DFT results

Co21PdAl17Te2 (space group P3m1) / DFT-r2SCAN / volumetric mass density 6.62 g/cm^3 / decomposition energy (negative if stable) 39 meV atom⁻¹ / cohesion energy 4.56 eV/atom / DOS at E_F 0.35 per eV per atom
La2Zr4Ti2N9 (space group C2/m) / DFT-PBEsol / volumetric mass density 6.45 g/cm^3 / decomposition energy (negative if stable) 101 meV atom⁻¹ / DOS at E_F 0.30 per eV per atom
pyrochlore Y2Pt2O7 / r2SCAN+rVV10 / volumetric mass density 8.60 g/cm^3 / decomposition energy (negative if stable) -123 meV atom⁻¹ / cohesion energy 5.98 eV/atom
lutetium oxyselenide (Lu2O2Se) (space group P-3m1) / r2SCAN+rVV10 / volumetric mass density 9.55 g/cm^3 / decomposition energy (negative if stable) -84 meV atom⁻¹ / cohesion energy 6.92 eV/atom
YMgO (space group Cmce) / DFT-r2SCAN / volumetric mass density 3.41 g/cm^3 / decomposition energy (negative if stable) 66 meV atom⁻¹ / cohesion energy 5.02 eV/atom / DOS at E_F 0.17 per eV per atom
TaZnGa2 (space group Cmmm) / DFT-r2SCAN / volumetric mass density 10.23 g/cm^3 / decomposition energy (negative if stable) 70 meV atom⁻¹ / cohesion energy 3.92 eV/atom / DOS at E_F 0.29 per eV per atom
Lu2Zn6Th2O6S7 (space group P3m1) / DFT-r2SCAN / volumetric mass density 6.19 g/cm^3 / decomposition energy (negative if stable) 72 meV atom⁻¹ / cohesion energy 5.18 eV/atom
RhPd6Ag7Zn6 (space group Cm) / DFT-r2SCAN / volumetric mass density 10.37 g/cm^3 / decomposition energy (negative if stable) 85 meV atom⁻¹ / cohesion energy 3.23 eV/atom / DOS at E_F 0.23 per eV per atom
KYMgCdSeS3 (space group R3m) / r2SCAN+rVV10 / volumetric mass density 3.58 g/cm^3 / decomposition energy (negative if stable) 33 meV atom⁻¹ / cohesion energy 4.22 eV/atom
Hf2Zr3Ge5 (space group R-3m) / DFT-r2SCAN / volumetric mass density 8.16 g/cm^3 / decomposition energy (negative if stable) 26 meV atom⁻¹ / cohesion energy 5.70 eV/atom / DOS at E_F 0.20 per eV per atom
Pd5Be4P (space group Amm2) / DFT-r2SCAN / volumetric mass density 8.15 g/cm^3 / decomposition energy (negative if stable) 84 meV atom⁻¹ / cohesion energy 4.39 eV/atom / DOS at E_F 0.25 per eV per atom
Ta3NbNi2 (space group Fmm2) / DFT-r2SCAN / volumetric mass density 13.46 g/cm^3 / decomposition energy (negative if stable) 1 meV atom⁻¹ / cohesion energy 6.83 eV/atom / DOS at E_F 0.94 per eV per atom
CsPt4Ge4 (space group I4/m) / DFT-r2SCAN / volumetric mass density 10.78 g/cm^3 / decomposition energy (negative if stable) 26 meV atom⁻¹ / cohesion energy 4.79 eV/atom / DOS at E_F 0.15 per eV per atom
LiNi7Mo8O32 (space group P2) / DFT-r2SCAN / volumetric mass density 5.63 g/cm^3 / decomposition energy (negative if stable) 15 meV atom⁻¹ / cohesion energy 5.39 eV/atom / DOS at E_F 0.21 per eV per atom
NaLi2Sr8Cu2Si4Cl5 (space group R-3m) / r2SCAN+rVV10 / volumetric mass density 3.41 g/cm^3 / decomposition energy (negative if stable) 13 meV atom⁻¹ / cohesion energy 3.72 eV/atom
Lu2Pd (space group I4/mmm) / r2SCAN+rVV10 / volumetric mass density 11.18 g/cm^3 / cohesion energy 5.12 eV/atom / DOS at E_F 0.46 per eV per atom
La2Ni3Ge5 (space group Ibam) / DFT-r2SCAN / volumetric mass density 7.69 g/cm^3 / decomposition energy (negative if stable) 10 meV atom⁻¹ / cohesion energy 4.81 eV/atom / DOS at E_F 0.35 per eV per atom
Gd14Cu13AuO42 (space group R-3) / DFT-r2SCAN / volumetric mass density 8.39 g/cm^3 / decomposition energy (negative if stable) 68 meV atom⁻¹ / cohesion energy 5.44 eV/atom
Ca4HfC9 (space group Im-3m) / DFT-r2SCAN / volumetric mass density 3.85 g/cm^3 / decomposition energy (negative if stable) 67 meV atom⁻¹ / cohesion energy 6.23 eV/atom
AlMo6S8 (space group P1) / DFT-PBEsol / volumetric mass density 5.42 g/cm^3 / DOS at E_F 0.44 per eV per atom
K2SbAsF10 (space group P1) / r2SCAN+rVV10 / volumetric mass density 3.62 g/cm^3 / decomposition energy (negative if stable) 23 meV atom⁻¹ / cohesion energy 3.89 eV/atom
Li6Cu4MgZn4Si5S20 (space group I-4) / DFT-r2SCAN / volumetric mass density 3.02 g/cm^3 / decomposition energy (negative if stable) 15 meV atom⁻¹ / cohesion energy 3.87 eV/atom
Sc4O4N (space group R-3m) / DFT-r2SCAN / volumetric mass density 4.24 g/cm^3 / decomposition energy (negative if stable) 103 meV atom⁻¹ / cohesion energy 6.86 eV/atom / DOS at E_F 0.14 per eV per atom
Ba2Sc2O5 (space group P4/mmm) / DFT-r2SCAN / volumetric mass density 5.23 g/cm^3 / decomposition energy (negative if stable) 48 meV atom⁻¹ / cohesion energy 6.32 eV/atom
PaVO5 (space group Pbcm) / DFT-r2SCAN / volumetric mass density 6.38 g/cm^3 / decomposition energy (negative if stable) -32 meV atom⁻¹ / cohesion energy 6.77 eV/atom
Gd2CrSiO8 (space group I-4m2) / DFT-r2SCAN / volumetric mass density 5.51 g/cm^3 / decomposition energy (negative if stable) -11 meV atom⁻¹ / cohesion energy 6.26 eV/atom
Cd2TeS (space group P3m1) / r2SCAN+rVV10 / volumetric mass density 5.39 g/cm^3 / decomposition energy (negative if stable) 52 meV atom⁻¹ / cohesion energy 2.66 eV/atom
Ca2HfO4 (space group P4122) / DFT-r2SCAN / volumetric mass density 5.21 g/cm^3 / decomposition energy (negative if stable) 36 meV atom⁻¹ / cohesion energy 6.62 eV/atom
MnHf3Se7 (space group R-3) / r2SCAN+rVV10 / volumetric mass density 6.77 g/cm^3 / decomposition energy (negative if stable) 57 meV atom⁻¹ / cohesion energy 5.23 eV/atom
Rb(HNO3)3(NO3) (space group R3) / r2SCAN+rVV10 / volumetric mass density 2.16 g/cm^3 / decomposition energy (negative if stable) 18 meV atom⁻¹ / cohesion energy 3.70 eV/atom
Zn15Hf16OsO48 (space group P1) / DFT-r2SCAN / volumetric mass density 8.62 g/cm^3 / decomposition energy (negative if stable) 98 meV atom⁻¹ / cohesion energy 6.17 eV/atom
Zr37N38 (space group R-3) / DFT-r2SCAN / volumetric mass density 7.10 g/cm^3 / decomposition energy (negative if stable) 10 meV atom⁻¹ / cohesion energy 7.16 eV/atom / DOS at E_F 0.29 per eV per atom